Compound  Space group  Method  Real part ε_1 of the complex permittivity for 633 nm light  Imaginary part of the dielectric function at 633 nm
BaCuZn  P6̄m2  r²SCAN  -12  10
Na₃AuGe₄  Pmmn  r²SCAN  4.5  12
MoPt₁₄Zn  P4/mmm  r²SCAN  -23  30
PdGa₃  Cmcm  r²SCAN  -4.9  32
ScNb₅C₆  C2/m  r²SCAN  0.79  9.0
Pd₂AgGa₈  C2/m  r²SCAN  -18  34
Sc₃Rh₄Sb  R3̄m  r²SCAN  6.0  14
In₂Ga₄Sn₃  C2/m  r²SCAN  -39  25
Zr₄IrPd  Cmmm  r²SCAN  -3.6  25
La2Zn3  Fdd2  r²SCAN  -10  20
Nb₄GaC₂  Cmcm  r²SCAN  0.63  22
ScRhCuSn  F4̄3m  r²SCAN  -2.9  15
Y₂Rh₂ZnAl  Ibam  r²SCAN  -7.3  16
Sc3Mg2Cu2  Cmmm  r²SCAN  -6.2  14
TaNb₂Sn  Ama2  r²SCAN  1.6  26
PdIrSe4  P2/m  r2SCAN+rVV10  -0.84  23